DFT results

Compound; Space group; Case; Functional; Remark; a_iso(²⁷Al) [MHz]; ²⁷Al anisotropic hyperfine constant b (A∥ = a + 2b) [MHz]
wurtzite AlN; P63mc; Pd on Al's site, charge -1, spin 1, about Cs symmetry, nucleus: Al with 4 N at 1.84 to 1.90 Å, 3.17 Å from the atom with the most spin, mean of 2 alike; r2SCAN on HSE06 geometries; the isotropic part lacks core polarization; -5.60; 0.35